{"formula": "intermetallic Zn5Ga2Al", "sg": "Pbam", "xc": "r²SCAN", "ρ × λ (worst axis) [×10⁻¹⁶ Ω m²]": 7.60}
{"formula": "barium platinum phosphide (BaPt2P2)", "sg": "I4/mmm", "xc": "r²SCAN", "ρ × λ (worst axis) [×10⁻¹⁶ Ω m²]": 18.8}
{"formula": "intermetallic La2CoNi3", "sg": "R-3m", "xc": "r²SCAN", "ρ × λ (worst axis) [×10⁻¹⁶ Ω m²]": 19.1}
{"formula": "intermetallic In6Bi", "sg": "R-3", "xc": "r²SCAN", "ρ × λ (worst axis) [×10⁻¹⁶ Ω m²]": 10.1}
{"formula": "lead manganese oxide (PbMnO3)", "sg": "P2/c", "xc": "r²SCAN+U+rVV10", "ρ × λ (worst axis) [×10⁻¹⁶ Ω m²]": 113, "current spin polarization [%]": 96}
{"formula": "calcium platinum antimonide (CaPt5Sb2)", "sg": "Immm", "xc": "r²SCAN", "ρ × λ (worst axis) [×10⁻¹⁶ Ω m²]": 15.7}
{"formula": "AtBa2C2", "sg": "C2/c", "xc": "r²SCAN+rVV10", "ρ × λ (worst axis) [×10⁻¹⁶ Ω m²]": 83.2}
{"formula": "rubidium vanadium antimonide (RbV3Sb5)", "sg": "P6/mmm", "xc": "r²SCAN+rVV10", "ρ × λ (worst axis) [×10⁻¹⁶ Ω m²]": 361, "current spin polarization [%]": 8}
{"formula": "strontium palladium gallium arsenide (Sr2Pd4GaAs3)", "sg": "P-4m2", "xc": "r²SCAN", "ρ × λ (worst axis) [×10⁻¹⁶ Ω m²]": 24.1}
{"formula": "VMn2CoIr2Ga2", "sg": "P-4m2", "xc": "r²SCAN", "ρ × λ (worst axis) [×10⁻¹⁶ Ω m²]": 22.1, "current spin polarization [%]": 37}
{"formula": "Mg2Cu2Zn", "sg": "C2/c", "xc": "r²SCAN", "ρ × λ (worst axis) [×10⁻¹⁶ Ω m²]": 14.8}
{"formula": "intermetallic Nb2PtBe2", "sg": "P4/mbm", "xc": "r²SCAN", "ρ × λ (worst axis) [×10⁻¹⁶ Ω m²]": 25.9}